Computed values

Calculations on the (110) surface of Sc2RuZn2 (space group I4/mmm) (9.1 Å film) with DFT (r2SCAN) yield an E_vac − EF of 4.07 eV. With HISS, we obtain for tetragonal Cu₃Ni(100) surface (space group I4/mmm, #139) (5.3-Å-thick slab) an E_vac − EF of 4.44 eV. Calculations on orthorhombic AgW₇(100) surface (space group Cmmm, #65) (7.9-Å-thick slab) with DFT (r2SCAN) yield an E_vac − EF of 4.22 eV. With DFT (PBEsol), we obtain for monoclinic V₂NiS₄(001) surface (space group C2/m, #12) (15.6-Å-thick slab) an E_vac − EF of 5.24 eV. Calculations on the (11-20) surface of Nb2Ru (space group P-3m1) (6.7 Å film) with DFT (r2SCAN) yield an E_vac − EF of 4.50 eV. With DFT (r2SCAN), we obtain for hexagonal Sn₃Rh₂RuMg₃(101̄0) surface (space group P6̄2m, #189) (19.5-Å-thick slab) an E_vac − EF of 4.24 eV. With DFT (r2SCAN), we obtain for tetragonal NpYSb₂(110) surface (space group P4/mmm, #123) (6.1-Å-thick slab) an E_vac − EF of 3.93 eV. Calculations on tetragonal Pd₃Ca₂(100) surface (space group P4/mbm, #127) (14.0-Å-thick slab) with OFR2 yield an E_vac − EF of 3.18 eV. Calculations on tetragonal Ag₄CaP₂(001) surface (space group P4₂/mnm, #136) (6.1-Å-thick slab) with DFT (PBEsol) yield an E_vac − EF of 4.53 eV. With DFT (r2SCAN), we obtain for tetragonal NiLaSiN(100) surface (space group P4/nmm, #129) (3.8-Å-thick slab) an E_vac − EF of 2.91 eV. With hybrid DFT (HSE06), we obtain for rhombohedral In₆Cu₇(101̄1) surface (space group R3̄m, #166) (4.4-Å-thick slab) an E_vac − EF of 4.18 eV. Calculations on monoclinic ordered In₀.₆Al₀.₄P(100) surface (space group C2/m, #12) (16.2-Å-thick slab) with DFT (r2SCAN) yield an E_vac − EF of 4.85 eV. With r²SCAN+rVV10+SOC, we obtain for orthorhombic PdHfSi₂(010) surface (space group Pmc2₁, #26) (7.0-Å-thick slab) an E_vac − EF of 3.50 eV. With DFT (r2SCAN), we obtain for hexagonal CoIr₃(112̄0) surface (space group P6̄m2, #187) (4.0-Å-thick slab) (remark: doubtful) an E_vac − EF of 4.89 eV. With DFT (PBEsol), we obtain for trigonal Zn₆RhY₂(112̄0) surface (space group P3̄m1, #164) (5.6-Å-thick slab) an E_vac − EF of 4.11 eV. Calculations on tetragonal AlIr₂TiY(100) surface (space group I4̄m2, #119) (4.0-Å-thick slab) with DFT (PBEsol) yield an E_vac − EF of 3.90 eV.